Calculated properties

crystal; space group; system; functional; remark; result
Rh2PtSn; P4/mmm; neutral Rh-on-Sn antisite, 32-atom cell; MS-PBEl; -; density of states within about 0.4 eV of the Fermi level 0.849 states/eV per atom
HgZn4Te5(11-20) surface; #160; 8.7 Å film; DFT (PBEsol); -; ionization energy 5.14 eV
Mn2IrAl; #216; Mn_Ir^{0} defect, 32-atom cell; SCAN+rVV10; -; "density of states within about 0.4 eV of the Fermi level 0.456 states/eV per atom; spin polarisation near the Fermi level -13.44 %; net spin moment of the cell 65.37 μB; largest spin moment on one atom 3.886 μB"
Pd3Ag(111) surface; #221; 4.5 Å film; SevenNet-0 (machine-learned potential); -; surface energy 1.20 J/m2
Sc2PAs(11-20) surface; #166; 3.8 Å film; MACE-MPA-0 (machine-learned potential); -; surface energy 1.12 J/m2
NiAu2Zn3(101) surface; #123; 8.6 Å film; HSE06 hybrid DFT; -; work function 4.20 eV
Sb6S2Se2Te5; #12; two-dimensional crystal, 2 layers; r2SCAN+D3(BJ); -; cleavage energy 0.31 J/m2
LiCeCu2P2; #164; -; r2SCAN meta-GGA; -; "density of states within about 0.2 eV of the Fermi level 0.803 states/eV per atom; spin polarisation near the Fermi level 90.60 %; largest spin moment on one atom 0.821 μB"
Mg2Y3Ag; #123; -; r2SCAN+D3(BJ); -; density of states within about 0.4 eV of the Fermi level 0.865 states/eV per atom
Ca2Co4Ge3P; P4mm; neutral Ge-on-P antisite, 40-atom cell, from the pure elements; r2SCAN meta-GGA; -; defect formation energy 1.25 eV
Au4AgCu2; #55; -; HSEsol; -; density of states within about 0.4 eV of the Fermi level 0.255 states/eV per atom
Sr2ZnPAs(110) surface; #36; 16.3 Å film; HSE06 hybrid DFT; -; calculated band gap 1.28 eV
TiNiGe; #129; Ti_Ni^{0} defect, 24-atom cell; r2SCAN meta-GGA; -; density of states within about 0.4 eV of the Fermi level 0.606 states/eV per atom
RuRh2(11-20) surface; #164; 6.7 Å film; HSE06 hybrid DFT; -; density of states within about 0.2 eV of the Fermi level 0.790 states/eV per atom
MgGeO3; -; (110) film, about 8 Å thick; DFT-LDA; -; ionization energy 6.56 eV
La3HfBi5; #193; Sr_La defect, 1 in 12; vdW-DF; doubtful: it includes the strain energy of another functional's geometry; substitution energy 0.11 eV